Computed values

At the r2SCANh level, double perovskite MoMgSr2O6 (I4/m) shows a magnetization M of 0.00 Bohr magnetons per atom.
At the HSE06 level, HfONH (Pnma) shows a calculated energy band gap of 4.30 eV.
At the r²SCAN level, Rh4EuSbAs2 (P4/mmm) shows a magnetization M of 0.00 Bohr magnetons per atom.
At the r2SCAN+U level, Li5Co3O8 (C2/m) shows a magnetization M of 0.00 Bohr magnetons per atom.
At the r2SCAN+rVV10 level, AlMn2LiTe4 (I-42m) shows a cell volume per atom of 29.0 Å³/atom.
At the HSE06 level, AgCs5As2 (R-3m) shows a calculated minimum direct energy gap of 1.93 eV.
At the HSE06 level, AgIr(SO4)2 (C2/m) shows a calculated energy band gap of 3.63 eV.
According to r2SCAN+rVV10, CsOH (P4mm) has a theoretical density of 4.59 g cm⁻³, an E_hull (compound itself excluded from the hull) of 49 meV atom⁻¹ and an E_coh of 3.41 eV/atom.